First-principles data

According to TPSS, the (11-20) surface of wurtzite ZnTe [P63mc] (8.7 Å film) (remark: doubtful: it includes the strain energy of another functional's geometry) has a surface energy of 0.2 J/m². Experimentally, ZnTe (F-43m) has a surface energy of 0.56 J/m² ((110) face, fracture energy, fracture experiments). At the PET-OMAD-S (machine-learned potential) level, the dhcp Al(10-10) surface (9.9 Å film) shows a surface energy of 1.0 J/m². When Al (Fm-3m) is measured, the mean surface energy is 0.98 J/m² (solid-vapor surface).